Calculated properties

compound & space group & method & HSE06+D4 adsorption energy of carbon [eV] \\
\hline
Pd$_{5}$Se(111) surface & C2/m, #12 & the study of adsorption in HSE06+D4 (starting from r²SCAN's structures) & 1.37 \\